Relaxed structures from a DFT study of N2O adsorbed on Ru(0001) precovered with 3.1 Me-amd per nm²

They can include metastable forms and reference structures, such as a clean host or a free molecule. Learned potentials proposed many of the starting structures, and made any amorphous part.

A slab (C20H45N12ORu100), relaxed in rev-vdW-DF2 with the first 50 atoms held:
178
Lattice="13.5531 0 0 -6.7765 11.7373 0 0 0 25" pbc="T T F"
Ru 0 1.565 6
Ru 2.711 1.565 6
Ru 5.421 1.565 6
Ru 8.132 1.565 6
Ru 10.842 1.565 6
Ru -1.355 3.912 6
Ru 1.355 3.912 6
Ru 4.066 3.912 6
Ru 6.777 3.912 6
Ru 9.487 3.912 6
Ru -2.711 6.26 6
Ru 0 6.26 6
Ru 2.711 6.26 6
Ru 5.421 6.26 6
Ru 8.132 6.26 6
Ru -4.066 8.607 6
Ru -1.355 8.607 6
Ru 1.355 8.607 6
Ru 4.066 8.607 6
Ru 6.776 8.607 6
Ru -5.421 10.955 6
Ru -2.711 10.955 6
Ru 0 10.955 6
Ru 2.711 10.955 6
Ru 5.421 10.955 6
Ru 1.355 0.782 8.138
Ru 4.066 0.782 8.138
Ru 6.777 0.782 8.138
Ru 9.487 0.782 8.138
Ru 12.198 0.782 8.138
Ru 0 3.13 8.138
Ru 2.711 3.13 8.138
Ru 5.421 3.13 8.138
Ru 8.132 3.13 8.138
Ru 10.843 3.13 8.138
Ru -1.355 5.477 8.138
Ru 1.355 5.477 8.138
Ru 4.066 5.477 8.138
Ru 6.777 5.477 8.138
Ru 9.487 5.477 8.138
Ru -2.711 7.825 8.138
Ru 0 7.825 8.138
Ru 2.711 7.825 8.138
Ru 5.421 7.825 8.138
Ru 8.132 7.825 8.138
Ru -4.066 10.172 8.138
Ru -1.355 10.172 8.138
Ru 1.355 10.172 8.138
Ru 4.066 10.172 8.138
Ru 6.777 10.172 8.138
Ru 0.004 1.571 10.267
Ru 2.71 1.561 10.287
Ru 5.408 1.568 10.267
Ru 8.142 1.57 10.267
Ru 10.846 1.573 10.279
Ru -1.365 3.912 10.287
Ru 1.354 3.909 10.278
Ru 4.06 3.923 10.262
Ru 6.784 3.915 10.281
Ru 9.491 3.91 10.273
Ru -2.709 6.262 10.261
Ru 0.002 6.264 10.287
Ru 2.711 6.262 10.271
Ru 5.426 6.257 10.285
Ru 8.122 6.256 10.275
Ru -4.068 8.605 10.26
Ru -1.347 8.613 10.291
Ru 1.352 8.608 10.286
Ru 4.063 8.603 10.264
Ru 6.772 8.607 10.273
Ru 0.005 10.936 10.276
Ru 5.422 10.947 10.263
Ru -5.43 10.963 10.272
Ru -2.715 10.958 10.28
Ru 2.702 10.955 10.277
Ru 6.821 0.812 12.294
Ru 9.494 0.774 12.312
Ru 12.18 0.769 12.309
Ru 5.435 3.117 12.299
Ru 8.113 3.107 12.319
Ru -0.032 3.156 12.324
Ru -1.332 5.489 12.316
Ru 1.367 5.463 12.344
Ru 4.025 5.485 12.312
Ru -2.713 7.841 12.299
Ru 2.727 7.794 12.313
Ru 8.135 7.844 12.291
Ru 4.087 10.187 12.302
Ru 6.745 10.177 12.308
Ru 4.1 0.736 12.365
Ru 1.307 0.83 12.406
Ru 2.734 3.116 12.384
Ru 10.814 3.141 12.431
Ru 6.758 5.471 12.401
Ru 9.517 5.488 12.366
Ru 0.013 7.826 12.42
Ru 5.422 7.807 12.415
Ru 1.375 10.147 12.413
Ru -4.092 10.158 12.379
Ru -1.412 10.204 12.37
N -1.995 11.373 14.24
H 6.732 0.516 14.34
N 2.905 2.787 14.438
N 9.829 5.526 14.43
N 1.109 1.339 14.471
H 4.975 3.011 14.505
N 10.475 3.31 14.513
N 6.552 5.521 14.498
N 5.52 7.607 14.509
N 0.032 8.012 14.518
N 1.475 9.834 14.5
N -4.013 10.249 14.466
H 12.856 0.271 14.584
H 7.663 3.748 14.64
H -1.232 6.353 14.648
H 7.702 9.274 14.643
H 3.087 11.138 14.628
H 10.623 1.248 14.75
H 8.458 7.055 14.716
H -3.408 7.597 14.743
H 4.811 9.563 14.652
C 5.879 0.238 15.002
H 4.086 4.442 15.049
C -3.004 10.869 15.032
C 1.963 2.141 15.124
C 4.071 3.338 15.078
C 10.264 4.483 15.132
C 9.47 6.777 15.059
C -0.112 0.989 15.189
C 5.998 6.546 15.165
C 0.732 8.942 15.17
C 7.127 4.447 15.303
C -0.811 7.127 15.309
C 4.933 8.681 15.301
C -5.115 9.773 15.294
C 2.3 10.74 15.286
H -0.731 1.881 15.362
C 10.347 2.122 15.35
H 5.578 1.158 15.526
N 1.772 5.502 15.496
H 9.3 1.99 15.685
H 3.931 8.406 15.68
H -0.468 11.268 15.728
H 1.726 11.606 15.668
H 6.364 3.861 15.844
H -1.653 7.674 15.771
H -5.627 10.603 15.802
H 4.22 2.987 16.116
H 7.841 4.826 16.052
H -0.263 6.605 16.111
H -4.785 9.048 16.058
H 2.793 10.249 16.142
H 0.076 0.506 16.167
H 9.449 6.743 16.163
H 5.567 8.985 16.155
H 10.986 2.133 16.251
N 2.253 5.699 16.507
C -2.914 11.029 16.53
C 1.769 2.371 16.607
C 10.546 4.578 16.619
C 5.939 6.513 16.679
C 0.698 8.989 16.688
H 4.11 0.327 16.806
H 0.81 2.893 16.768
H -2.096 4.011 16.857
H -2.844 5.611 16.943
H -2.115 10.39 16.942
H 2.558 2.988 17.045
H -3.85 10.759 17.028
H 5.904 5.488 17.063
H 5.06 7.039 17.064
H 6.834 6.997 17.111
H 1.512 8.385 17.126
H -0.245 8.598 17.084
H 0.824 10.011 17.065
H 1.717 1.428 17.172
H 9.729 4.154 17.227
O 2.776 5.911 17.565
